[r2SCAN] B20 manganese silicide (space group #198), (110) plane strained biaxially by -1%: net spin moment = 0.97 μ_B/atom [experiment: unstrained MnSi (P213): saturation moment per atom 0.2 μB (magnetization measurement)]
[optB88-vdW] ordered Hg0.5Zn0.5O (space group #166): average electron effective mass = 0.32 mₑ
[HSE06] W2CoPtSi2 (space group #166): calculated electronic band gap = 0.00 eV
[r2SCAN] Fe2CoPt2Ni3 (space group #47): density of states within about 0.2 eV of the Fermi energy = 0.421 states/eV per atom, spin polarization ratio near the Fermi energy = -28.36 %, highest spin magnetic moment among all atomic sites = 3.224 Bohr magnetons